Calculated properties

SrCa₂S₃ (space group P-3m1, no. 164); hybrid DFT (HSE06); computed E_g: 3.39 eV
PtNi5Sn2 (space group I4/mmm); LAK; computed E_g: 0.00 eV
SrAgSn (space group Imm2); DFT-PBEsol; computed E_g: 0.00 eV
TiNiIrAl (space group F-43m, no. 216), at 8 GPa; SCAN; computed E_g: 0.00 eV
BaSrZn₃O₅ (space group Amm2, no. 38); vdW-DF3-opt2; computed E_g: 0.00 eV
pyrite-type tin dioxide (space group Pa-3, no. 205), +0.75% shear strain between [110] and [001]; DFT-PBEsol; computed E_g: 0.83 eV [experiment: SnO2 (P42/mnm): band gap = 3.5 eV (n-type electrode)]
FeMn₄ (space group I4/m, no. 87); hybrid DFT (HSE06) (remark: not the ground state; doubtful); computed E_g: 0.00 eV
thallium hafnium bromide (space group C2/m, no. 12); DFT-PBEsol; computed E_g: 2.83 eV
Ga₄AlBN₆ (space group R3, no. 146), at 2 GPa; hybrid DFT (HSE06); computed E_g: 4.17 eV
Sr2Pd2Ag (space group Immm); hybrid DFT (HSE06); computed E_g: 0.00 eV
SrMg₂Y (space group P4/mmm, no. 123); BLYP; computed E_g: 0.00 eV
In2GaAlN4 (space group R3m); evGW0@PBEsol; computed E_g: 1.30 eV